First-principles data

Task: estimate the r²SCAN on r²SCAN+rVV10 geometries result for a C atom (bonded to 2 H and 2 C; one of 2 alike) of intact adsorbed (benzene)(1,3-cyclohexadiene)ruthenium on bare Ru(0001) (coverage 0.99 per nm²) (remark: partly dissociated, with a bond stretched by over 18%; at best metastable, as a reacted form is lower; the hole is probably overscreened in this small cell; a charge-transfer final state, so the main line may lie higher).
Answer: Bader charge on core-ionised C, counting the hole's positive charge -1.04 e and extra electrons in the adsorbate's Bader volumes with the core hole relative to the ground state (overestimate of charge transfer) 0.81

Task: estimate the r²SCAN on r²SCAN+rVV10 geometries result for a C atom (in C3H9Si; bonded to 3 H and Si; one of 3 alike) of the adsorbed product of the step O-H* + SiMe3(NMe2) → O-SiMe3* + HNMe2 on amorphous Al<sub>2</sub>O<sub>3</sub> with 7.2 OH groups/nm² (adsorbate coverage of 0.90 per nm²) (remark: one small patch, and a learned potential made the glass; the surface is metastable, as it has a lower form; the product may have lower forms).
Answer: initial-state Bader charge of C (no core hole) -0.61 e, Bader charge on core-ionised C, counting the hole's positive charge -1.35 e and extra electrons in the adsorbate's Bader volumes with the core hole relative to the ground state (overestimate of charge transfer) 0.07

Q: What does DFT-r2SCAN give for the carbon–carbon complex (C<sub>N</sub>–C<sub>Si</sub>) in β-Si<sub>3</sub>N<sub>4</sub> (charge -1, on the N site with 3 Si at 1.73 to 1.74 Å, atom: C with 1 C at 1.37 Å and 2 Si at 1.81 Å, part of the defect)?
A: The ground-state partial charge on carbon from Bader analysis is -1.38 e.

Task: estimate the r²SCAN on r²SCAN+rVV10 geometries result for a C atom (bonded to H, 2 C and Pt; one of 4 alike) of gaseous (1,5-cyclooctadiene)dimethylplatinum (PtMe2(cod)) (molecule in vacuo).
Answer: initial-state Bader charge of C (no core hole) -0.05 e, Bader charge on core-ionised C, counting the hole's positive charge -1.17 e and max–min spread in initial-state C 1s chemical shifts among like atoms 0.06 eV

Q: What does r²SCAN on r²SCAN+rVV10 geometries give for a C atom (in C9H17HfN2; bonded to 3 H and N; one of 4 alike) of the adsorbed product of the step HfCp(NMe2)3 → Hf(C5H5)(NMe2)2* + NMe2* on bare monoclinic HfO2(-111) (coverage 0.76 per nm²) (remark: the product may have lower forms)?
A: The initial-state Bader charge of C (no core hole) is 0.32 e, the Bader charge on core-ionised C, counting the hole's positive charge is -0.80 e, the extra electrons in the adsorbate's Bader volumes with the core hole relative to the ground state (overestimate of charge transfer) is 0.16 and the max–min spread in initial-state C 1s chemical shifts among like atoms is 0.31 eV.

Q: What does r²SCAN on r²SCAN+rVV10 geometries give for a C atom (in CH3In; bonded to 3 H and In) of reacted InMe3 (split into CH3In (on Ge) and 2 × CH3 (on Si)) on Si<sub>0.5</sub>Ge<sub>0.5</sub>(100)-(2×1):H with one H per dimer atom (adsorbate coverage of 0.82 per nm²) (remark: one random arrangement of the alloy; other products may be lower)?
A: The initial-state Bader charge of C (no core hole) is -0.36 e, the Bader charge on core-ionised C, counting the hole's positive charge is -1.19 e and the extra electrons in the adsorbate's Bader volumes with the core hole relative to the ground state (overestimate of charge transfer) is 0.52.

Q: What does DFT-r2SCAN give for interstitial C at the coherent twin boundary on (112) in Nb in Im-3m, no. 229 (after a lateral shift from the ideal structure)?
A: The Bader charge on C at the most stable fault site is -1.85 e, the d<sub>min</sub>(C–X) at the minimum-energy site in the fault, X = any neighbouring atom is 2.027 Å, the Bader charge of C far from the fault is -1.85 e, the shortest interatomic distance to C at a site far from the fault is 2.042 Å and the relaxation volume far from the fault is 9.0 Å^3.

Q: What does r²SCAN on r²SCAN+rVV10 geometries give for a C atom (bonded to 3 H and N; the higher in binding energy of 2 such; one of 2 alike) of gaseous bis(1-dimethylamino-2-methyl-2-propoxo)germanium (Ge(dmamp)2) (molecule in vacuo)?
A: The initial-state Bader charge of C (no core hole) is 0.28 e and the Bader charge on core-ionised C, counting the hole's positive charge is -0.79 e.